DFT results

According to r²SCAN, Al₂AsO₈P (P3₂21) has a density of 2.98 g cm⁻³, a formation energy with respect to competing phases of 2 meV atom⁻¹ and a cohesive energy of 5.53 eV per atom.

According to DD-RSH-CAM with spin-orbit coupling, AlGaBeGeN₄ (I4̄) has a calculated electronic band gap of 5.2 eV.

At the r²SCAN level, IrRu₃Pt₆Li₂O₁₂ (P312) shows a calculated electronic band gap of 0.0 eV.

According to r²SCAN, the (101̄1) surface of Ba₂₃HgSb₈B₈O₂₄ (P3m1) (remark: perhaps lowered by a distortion) has an E_surf of 0.6 J/m².

According to r2SCAN (on a learned potential's structures, which DFT didn't relax again where its forces were small, with any size correction from that potential's own relaxations), Gd₂Ge₂O₇ (gadolinium pyrogermanate) (Fd3̄m) (ion: Cu, by: interstitial, directions: 1) has a lowest energy barrier for long-range migration of interstitial Cu of 1.67 eV.

At the r²SCAN level, Hf7Al3B20 (P6/mmm) (element: Al) shows a surface energy of the most stable facet and termination of 1.23 J/m², a work function of the most stable termination of the lowest-energy surface of 4.63 eV and a plan-view Al share of the lowest-surface-energy plane of 95 %.

At the r²SCAN level, HgCd3Nb4O14 (C2) shows a net magnetization of 0.0 μB per atom.

At the r²SCAN level, the (1 0 2) surface of Al₆Mg₈Sr₂KCsSi₂N₁₆ (P2/m) shows an IP of 2.7 eV.